First-principles data

Within hybrid DFT (HSE06), cubic Si(CN$_2$)$_2$ in Pn-3m (remark: without LO-TO splitting) is found to have a highest-frequency Γ mode without LO–TO splitting of 2485 cm^-1.